CaSiN2 (space group Cmce) by r2SCAN shifted to the HSE06 gap => refractive index at 589 nm (along a) 2.13, refractive index at 589 nm (along b) 2.13, refractive index at 589 nm (along c) 2.15
Cd3AsCl3 (space group Pnma) by r2SCAN+rVV10 shifted to the HSE06 gap => refractive index at 589 nm (along a) 2.28, refractive index at 589 nm (along b) 2.31, refractive index at 589 nm (along c) 2.33
triclinic C24H22Na2O12P4 (space group P-1) by r2SCAN+rVV10 shifted to the HSE06 gap => refractive index at 589 nm (at 15° from b) 1.65, refractive index at 589 nm (at 10° from a) 1.82, refractive index at 589 nm (at 20° from c) 2.14
Ca4UN4 (space group C2/m) by r2SCAN shifted to the HSE06 gap => refractive index at 589 nm (at 6° from b) 2.45, refractive index at 589 nm (at 13° from c) 2.63, refractive index at 589 nm (at 43° from a) 2.83
monoclinic sodium silver copper fluoride (NaAgCuF5) (space group C2/c) by r2SCAN shifted to the HSE06 gap => refractive index at 589 nm (along b) 0.11, refractive index at 589 nm (at 45° from c) 1.11, refractive index at 589 nm (at 31° from a) 1.36
orthorhombic potassium barium calcium antimonide (K2BaCaSb2) (space group Pmc2_1) by r2SCAN+rVV10 shifted to the HSE06 gap => refractive index at 589 nm (along a) 3.43, refractive index at 589 nm (along b) 3.29, refractive index at 589 nm (along c) 3.36
monoclinic cesium neptunium sulfide (Cs5NpS6) (space group C2/m) by r2SCAN shifted to the HSE06 gap + spin-orbit coupling => refractive index at 589 nm (at 30° from c) 2.18, refractive index at 589 nm (along b) 2.21, refractive index at 589 nm (at 50° from a) 2.23
triclinic C8H7CoN3O2S2 (space group P-1) by r2SCAN+rVV10 shifted to the HSE06 gap => refractive index at 589 nm (at 33° from a) 1.68, refractive index at 589 nm (at 9° from c) 1.76, refractive index at 589 nm (at 42° from b) 2.05
monoclinic BaBr2·2H2O (space group C2/c) by r2SCAN shifted to the HSE06 gap => refractive index at 589 nm (along c) 1.76, refractive index at 589 nm (along b) 1.77, refractive index at 589 nm (perpendicular to the bc plane) 1.79; vs experimental value: refractive index 1.7266 (monoclinic, anisotropic crystal), refractive index 1.7266 (monoclinic)
Sr2YGaTe5 (space group Cmc21) by r2SCAN+rVV10 shifted to the HSE06 gap => refractive index at 589 nm (along a) 3.13, refractive index at 589 nm (along b) 2.95, refractive index at 589 nm (along c) 3.07
orthorhombic SmYS2Cl2 (space group Pmm2) by r2SCAN+rVV10 shifted to the HSE06 gap => refractive index at 589 nm (along a) 2.17, refractive index at 589 nm (along b) 2.29, refractive index at 589 nm (along c) 2.07
orthorhombic C3H5NO2SZn (space group P2_12_12_1) by r2SCAN+rVV10 shifted to the HSE06 gap => refractive index at 589 nm (along a) 1.86, refractive index at 589 nm (along b) 1.80, refractive index at 589 nm (along c) 1.86
orthorhombic La2CrSbO7 (space group Imma) by r2SCAN+U shifted to the HSE06 gap => refractive index at 589 nm (along a) 2.09, refractive index at 589 nm (along b) 2.04, refractive index at 589 nm (along c) 2.05
rhombohedral MgAs2Te4 (space group R-3m) by r2SCAN+rVV10 shifted to the HSE06 gap => refractive index at 589 nm (across c) 5.61, refractive index at 589 nm (along c) 6.18
RuO2F (space group Pnna) by r2SCAN shifted to the HSE06 gap => refractive index at 589 nm (along a) 4.36, refractive index at 589 nm (along b) 2.32, refractive index at 589 nm (along c) 2.44
hexagonal gold rhodium oxide (AuRhO2) (space group P6_3/mmc) by r2SCAN shifted to the HSE06 gap => refractive index at 589 nm (across c) 3.72, refractive index at 589 nm (along c) 3.38
nitronium nitrate (N2O5) (space group P63/mmc) by r2SCAN+rVV10 shifted to the HSE06 gap => refractive index at 589 nm (across c) 1.71, refractive index at 589 nm (along c) 1.88
trigonal sodium cadmium plutonium chloride (NaCdPuCl6) (space group P-31c) by r2SCAN+rVV10 shifted to the HSE06 gap => refractive index at 589 nm (across c) 1.73, refractive index at 589 nm (along c) 1.69
trigonal Yb2O2(CN2) (space group P-3m1) by r2SCAN shifted to the HSE06 gap => refractive index at 589 nm (across c) 1.81, refractive index at 589 nm (along c) 2.11
NaGaGe2O6 clinopyroxene by r2SCAN shifted to the HSE06 gap => refractive index at 589 nm (at 4° from c) 1.77, refractive index at 589 nm (along b) 1.78, refractive index at 589 nm (nearly perpendicular to the bc plane) 1.80
CdSeO3 (space group P21/c) by r2SCAN shifted to the HSE06 gap => refractive index at 589 nm (along c) 1.84, refractive index at 589 nm (along b) 1.85, refractive index at 589 nm (perpendicular to the bc plane) 1.93
C16H13N3O5 (space group P21) by r2SCAN+rVV10 shifted to the HSE06 gap => refractive index at 589 nm (nearly perpendicular to the bc plane) 1.69, refractive index at 589 nm (along b) 1.97, refractive index at 589 nm (at 3° from c) 2.05
rhombohedral Na3(CO3)Cl (space group R-3c) by r2SCAN shifted to the HSE06 gap => refractive index at 589 nm (across c) 1.58, refractive index at 589 nm (along c) 1.48
monoclinic hafnium pentatelluride (HfTe5) (space group Cm) by r2SCAN shifted to the HSE06 gap + spin-orbit coupling => refractive index at 589 nm (along a) 3.80, refractive index at 589 nm (along b) 3.42, refractive index at 589 nm (perpendicular to the ab plane) 3.65